Within BEEF-vdW, Pt6ZrSi4 (space group P-6m2, no. 187) is found to have a V/N of 15.7 Å³/atom.

ordered TaSi0.5Ge0.5 (space group Cmmm, no. 65) was studied in PBEsol, where its V/N equals 15.9 Å³/atom.